crystal & case & functional & remark & result \\
\hline
Pca2_1 HfO$_2$ (111) slab in vacuum (5 cation layers) & polar direction c, surface excess of 1 O per 45 Å² on each side, as peroxo species & r2SCAN on r2SCAN+rVV10 geometries & not checked against measurements & energy of the crystal that it was cut from relative to the bulk monoclinic (P21/c) phase 61.7 meV per cation; vacuum level at the polarization's positive face minus that at its negative face -2.52 eV \\
regular Hf-O bond near the a-HfO$_2$/a-SiO$_2$ interface & 2.1 Å into the amorphous HfO2 from interface 1, total charge 0, reaction: among the atoms of Hf-O + NH3, a step that breaks Hf-O, Hf-O, Hf-O, Hf-O, Hf-O, Hf-O, Hf-O and N-H and forms Hf-O, Hf-N, Hf-O and O-H & r2SCAN+rVV10 & one path at one site in one model; a more direct path may be much lower; an end point may not be fully relaxed; more than one step, with one saddle converged; not checked against measurements & energy of the transition state relative to the neutral site alone and NH3 in the gas 1.88 eV \\
non-crystalline SiCN hydrogenated to 21 at.% H (cell formula Si$_{46}$N$_{32}$C$_{26}$H$_{28}$) & reaction Si-N + H2O → Si-OH + H-N of one molecule with one Si-N bond, N bound to 3 Si is displaced from Si with 3 N and 1 C ligands, at a single representative 1.79 Å bond forming Si–N–Si angles of 116° and 120° & r2SCAN+rVV10 & the glass is a bond-switching model; this glass's gap and easiest reactions may be those of defects; the attacked bond doesn't fully break & theoretical gap of the cell at Γ (in the product) 3.19 eV \\
amorphous InGaZnO4 (cooled at 270 K/ps) & In atom (with a share of the trapped electrons; neighbours O at 2.11, 2.18, 2.19, 2.44 and 2.58 Å; nearest metal Ga at 2.72 Å; 1.71 Å from the defect) at an O vacancy (charge 0; the missing O was bonded to 2 In and 1 Ga; nearest metals Ga at 1.6 Å, In at 1.7 Å, In at 2.5 Å, In at 3.5 Å and In at 3.5 Å) & DFT-r2SCAN & such values missed their lab check, which had only other elements; a learned potential made the glass & quadrupole coupling C_Q of ¹¹⁵In 155 MHz; field-gradient asymmetry η 0.37 \\
gas-phase reaction MoOCl4 + SiCl(OSiH3)3 → Mo(OSi(OSiH3)3)Cl5 & second reactant: a molecular model of a chloride; surface modeled: silica & ωB97X-D3(BJ) & - & Si-Cl distance (broken bond, in the product) 5.44 Å; Si-Cl Mayer bond order (broken bond, in the product) 0.00; Mo-Cl distance (new bond in the product) 2.27 Å; Mo-Cl Mayer bond order (new bond in the product) 1.20; Si-O distance (new bond in the product) 1.69 Å; Si-O Mayer bond order (new bond in the product) 0.86 \\
SiO$_2$/Si(001) (model 2) & O atom (bonded to 2 Si at 1.61 to 1.65 Å with an angle of 138°; 2.4 Å from the defect's centre; 0.3 Å into the amorphous SiO2 from the interface) at an O vacancy with added H (charge 0; spin moment 1 μB; 1.1 Å into the Si from the interface) in a stack & PBEsol ΔSCF on HSE06 geometries & atoms' shifts narrowly missed their lab check; one small model of the interface; the mean of any spin-split line; the passivant doesn't stay bonded at the defect & core-level O 1s binding-energy shift (relative to the same atom without the defect) -0.08 eV \\
α-cristobalite SiO2(101) with 4.9 single silanols per nm² & C atom (in CF2O; bonded to 2 F and O, and to O of the surface) of reacted COF2 (turned into CHF2O2 (with OH from the slab, on Si)), coverage 0.61 per nm² & HSE06 ΔSCF on r2SCAN+rVV10 geometries & not checked against measurements; other products may be lower & core-level C 1s binding-energy shift (relative to C bonded to O and 2 F in gaseous COF2) -1.00 eV \\
bare Ru(0001) slab & full inhibitor layer of diethyl disulfide (bound by Et2S2 → 2 C2H5S*), inhibitor coverage 2.5 nm⁻² (molecules), 1.57 nm² cell & optB88-vdW//r2SCAN+rVV10 & r2SCAN+rVV10 missed its lab check on layers' densities and losses & mean reaction energy per molecule -4.36 eV; reaction energy of putting back the most weakly held molecule -3.97 eV \\
monolayer In$_2$Se$_3$ with the α-In$_2$Se$_3$-type structure & uniform polarization reversal at fixed lattice & RPA@PBEsol on r2SCAN+rVV10 geometries & not checked against measurements; not at this method's own saddle & switching barrier 35.70 meV per 5-atom cell \\
gaseous ZnHPh & name: hydrido(phenyl)zinc & ωB97X-D3(BJ) & - & zero-point energy 2.653 eV \\
amorphous Al$_2$O$_3$ film surface with an areal OH density of 7.2/nm² & reaction BuCCH → C6H9* + H* (by C-H scission; BuCCH = 1-hexyne), 1.11 nm² surface unit cell & r2SCAN+rVV10 & this method missed its lab check on barriers; a lower path may exist; includes a surface proton's move; one patch of a glass that a learned potential made; the slab has a lower form & activation barrier (from the adsorbed state) 1.32 eV \\
amorphous mixed oxide of indium, gallium and zinc in the atomic proportions 2:2:1 & O atom (bonded to 2 In and 2 Zn at 2.04 to 2.15 Å), defect-free, melt-quenched sample 5 & LAK on r2SCAN geometries & such values missed their lab check; a learned potential made the glass & quadrupole coupling C_Q of ¹⁷O 3.79 MHz \\
gaseous Mg(acac)2(OH2) & acac: acetylacetonato & PBE0-D3(BJ) & - & shortest Mg-O distance (centre to ligand) 1.968 Å; longest Mg-O distance (centre to ligand) 2.122 Å; intrinsic atomic orbital charge on the central Mg 1.65 e; Bader charge on the central Mg 1.77 e \\
gas-phase electron-impact dissociative ionization SbOCl$_3$ + e⁻ → O⁺ + SbCl$_3$ + 2e⁻ & - & r2SCAN-D4//ωB97X-D3(BJ) & not checked against measurements & thermochemical threshold energy at 0 K 16.08 eV \\
the gas-phase dissociation VOBr3⁺ → VBr3 + O⁺ & - & ωB97M-V//ωB97X-D3(BJ) & not checked against measurements; unsure, as CCSD(T) disagrees; the double hybrid and the other functionals disagree & dissociation energy at 0 K 8.32 eV \\
free pair of neutral neon and xenon atoms & zero of energy at infinitely separated atoms, lowest electronic state obtained & scalar-relativistic Hartree-Fock & the same calculation in r2SCAN missed its lab check on noble gases' repulsion below 80 eV & interaction energy (0.2 Å apart) 9638.5 eV; interaction energy (0.25 Å apart) 5945.8 eV; interaction energy (0.3 Å apart) 3950.7 eV; interaction energy (0.35 Å apart) 2763.4 eV; interaction energy (0.4 Å apart) 1971.7 eV; interaction energy (0.45 Å apart) 1427.9 eV \\
S-doped stepped Ir(211) (one dopant atom on the Ir site 4.6 Å below the surface) & - & rev-vdW-DF2 & - & height of S above the clean surface's top atoms -5.07 Å; displacement of S from the lattice site 0.54 Å; distance from S to the nearest Ir 2.35 Å; Bader charge of S -0.13 e; largest displacement of a host atom 0.07 Å \\
gaseous TaF4(NHtBu) & name: (tert-butylamido)tetrafluorotantalum & B2GP-PLYP-D3(BJ)//ωB97X-D3(BJ) & not checked against measurements & vertical ionization energy 10.14 eV; vertical electron affinity 0.24 eV; adiabatic electron affinity 0.75 eV; anion vertical detachment energy 1.42 eV \\
Pca2_1 ZrO$_2$ (100) slab in vacuum (6 cation layers) & P ∥ c, 2 × (O → NH) per face, 26 Å² cell & LDA on r2SCAN+rVV10 geometries & not checked against measurements; sensitive to the arrangement of H & magnitude of the difference between its faces' vacuum levels 0.00 eV \\
the gas-phase dissociative ionization e⁻ + SnH2(NMe3) → SnH(NMe3) + H⁺ + 2 e⁻ & - & ωB97M-V//ωB97X-D3(BJ) & not checked against measurements & thermochemical threshold energy at 0 K 16.24 eV \\
reaction MoBr$_4$(g) + 4 SiH$_3$CH$_3$(g) → MoSi$_2$(s) + 2 SiBr$_2$(g) + 6 H$_2$(g) + 4 CH$_3$(g), per MoBr$_4$ consumed & - & CCSD(T) with measured sublimation enthalpies and rev-vdW-DF2's formation energy of the solid & - & reaction enthalpy at 298 K 6.15 eV \\
Ga$_2$O$_3$ (amorphous) & O atom (neighbours Ga at 1.83 Å (which has 4 O), Ga at 1.91 Å (5 O), Ga at 1.94 Å (5 O)), non-defective cell, melt-quench realization 3, spectrum broadened by 1 eV, photon energies calibrated using the experimental ZnO peak & LAK with a full core hole on r2SCAN geometries & not checked against measurements; a learned potential made the glass & peak cross-section of the O K-edge absorption (1st of 3 peaks) 1.31 Mb; peak cross-section of the O K-edge absorption (2nd of 3 peaks) 0.69 Mb; peak cross-section of the O K-edge absorption (3rd of 3 peaks) 0.84 Mb \\
gaseous CrO2 & name: chromium dioxide & ωB97M-V//ωB97X-D3(BJ) & - & ground-state spin multiplicity 3 \\
gas-phase ion-pair formation e⁻ + SnH3(SMe) → SnH2(SMe)⁺ + H⁻ + e⁻ & - & ωB97M-V//ωB97X-D3(BJ) & not checked against measurements & thermochemical threshold energy at 0 K 9.33 eV \\